Computed values

(110) Li$_2$CaGe surface in Fm$\bar{3}$m, 11.6 Å thick by MACE-MPA-0 (machine-learned potential) -> surface energy per unit area 0.69 J/m²
Mg2Sc3Pd4, (0001) film, about 9 Å thick (on the ordered crystal's own axes) by SOGGA -> calculated band gap 0.00 eV
Ga$_4$PAs$_2$Sb in P$\bar{4}$m2, sulfur substituting for arsenic (S$_{\mathrm{As}}$), 1/8 substitution by r²SCAN -> cell parameter a 4.072 Å, lattice constant c 11.40 Å, average bond length at the dopant site (4 nearest neighbors) 2.479 Å, lattice volume change on a per-atom basis 0.191 %
Cs$_3$RbGe$_2$Cl$_6$Br$_2$ in Amm2 by GGA-PBEsol (remark: doubtful) -> directionally averaged hole effective mass (harmonic mean) 0.206 m_e
CsNa$_3$La$_2$Ru$_2$O$_{12}$ in P$\bar{4}$m2 by SevenNet-l3i5 (machine-learned potential) -> highest phonon frequency at q = 0 for the cell used in the calculation 724.1 cm^-1
PtB, (100)-oriented slab, thickness of about 8 Å, with substitution of the outermost Pt by Ni by HSE -> calculated band gap 0.00 eV
(110) BaMgH$_4$ surface in Cmcm, 7.9 Å thick by r²SCAN -> ionization potential (IP) 3.62 eV
NbNi4Al5 in P4/mmm, (101) surface, 8.4 Å film by optB86b-vdW (remark: doubtful: it includes the strain energy of another functional's geometry) -> surface energy per unit area 2.47 J/m²
CaVGe$_3$ in P6$_3$/mmc by GAM -> near-Fermi-level density of states (DOS, window half-width ≈ 0.2 eV) 0.437 states/eV per atom
Ru$_4$Al$_5$Ge in Cmmm by r2SCAN-L (remark: doubtful: it includes the strain energy of another functional's geometry) -> enthalpy of formation -0.60 eV/atom
ZrAuZn$_2$ in F$\bar{4}$3m, cadmium substituting for zinc (Cd$_{\mathrm{Zn}}$) (next to 4 Au and 4 Zn), 1/16 substitution by GGA-PBEsol -> near-Fermi-level density of states (DOS, window half-width ≈ 0.4 eV) 0.343 states/eV per atom
WSn$_3$S$_5$Se$_3$ in Cm by r2SCAN+SOC -> near-Fermi-level density of states (DOS, window half-width ≈ 0.4 eV) 0.389 states/eV per atom